Computed values

Fe2Co3Ni2 (I4mm), +3.6% uniaxial strain along [110], other dimensions held by GGA-PBE -> total magnetic moment per atom 1.6 μB/atom